{"compound": "Sn2Zr2S7Se", "space_group": "P3m1, trigonal", "method": "rev-vdW-DF2", "volume [Å³/atom]": 23.0}
{"compound": "TaNbVN3", "space_group": "P3m1", "system": "+0.5% biaxial strain in the (0001) plane", "method": "r2SCAN meta-GGA", "strain normal to the (0001) plane [%]": -0.163}
{"compound": "HfVSe3Te", "space_group": "Pm, monoclinic", "method": "rVV10", "theoretical band gap [eV]": 0.00}
{"compound": "V10CuAu", "space_group": "C2/m, monoclinic", "system": "+4.5% shear strain between [010] and [100]", "method": "HSE06 hybrid DFT", "density of states within about 0.4 eV of the Fermi level [states/eV per atom]": 0.668, "energy relative to the unstrained cell [meV/atom]": 5.470, "shear stress [GPa]": 2.946}